crystal	space group	case	method	remark	result
FeGa2Si	P63/mmc	on the lattice of FeAl2Si	PBEsol+SOC	-	density of states within about 0.2 eV of the Fermi level 0.385 states/eV per atom
ZnAsP	Cm	-	GGA-PBEsol	-	density of states within about 0.2 eV of the Fermi level 0.329 states/eV per atom; mean Fermi velocity 8.826 10⁵ m/s
TaTiGe₂Si₂	No. 5	on the lattice of ZrTiGe2Si2	WC	-	density of states within about 0.2 eV of the Fermi level 0.348 states/eV per atom
ordered In₀.₄Ga₀.₄Al₀.₂As	No. 119	-	MS1	-	volume 25 Å³ per atom
nickel platinum germanide (NiPtGe)	No. 216	on the lattice of PdPtGe	DFT-LDA	-	density of states within about 0.2 eV of the Fermi level 0.621 states/eV per atom; mean Fermi velocity 4.853 10⁵ m/s; largest spin moment on one atom 0.000 μB
magnesium zinc hafnium oxide (Mg₃Zn₃HfO₈)	No. 12	-	GGA-PBEsol	-	lowest optical phonon at the zone centre (negative if imaginary) 55.98 cm⁻¹; mean electronic relative permittivity 4.214; long-wavelength refractive index (mean over directions) 2.053
cesium auride (CsAu)	No. 225	-	LC-ωPBE	without LO-TO splitting	highest zone-center phonon frequency 48 cm⁻¹
In₂AlNSb₂	No. 156	at 6 GPa	r²SCAN	-	resistivity times mean free path, ρλ (along c) 78.69 10⁻¹⁶ Ω m²